Simulation summary

At the r2SCAN level, the (001) surface of Mg-Cu-Al compound MgCuAl2 (#63) (thickness t = 14.1 Å) shows a work function Φ of 4.33 eV.
According to WC, the (010) surface of Cu-Al compound Cu2Al5 (#2) (thickness t = 5.7 Å) has a mean density of states in a window of roughly ±0.2 eV centred on E_F of 0.421 states/eV per atom.